Simulation summary

Calculations on CrO5P [P4/n] with PBEsol+DMFT at 600 K, paramagnetic yield a largest instantaneous local magnetic moment along one axis from DMFT of 1.81 μB, a largest screened local moment along one axis from paramagnetic DMFT of 1.00 μB and a PM-phase electronic gap within DMFT of 1.4 eV. With r2SCAN, we obtain for RuCrY [Imma] a bulk modulus B of 113 GPa. With r2SCAN, we obtain for MnFe4 [Fmmm] a theoretical density of 7.64 g/cm³, a formation energy with respect to competing phases of 86 meV/atom, an atomisation energy per atom of 4.29 eV atom⁻¹ and a Fermi-level density of states of 0.78 per eV per atom. With r2SCAN+D4, we obtain for Sb4Si2Te3 [P-3m1] a formation energy with respect to competing phases of 85 meV/atom and a Fermi-level density of states of 0.00 per eV per atom.